Within r²SCAN, PbHgTi2O6 (C2/c) is found to have a field gradient Vzz (Hg) of -56.4 ×10²¹ V/m², a field gradient's asymmetry (Hg) of 0.14, a quadrupole coupling size (Hg) of 528 MHz and a highest NQR line (Hg) of 265 MHz. Within r2SCAN+rVV10, CoOs(NH3)6(SCN)6 (#2) is found to have a field gradient Vzz (Os) of 26.1 ×10²¹ V/m² and a field gradient's asymmetry (Os) of 0.71.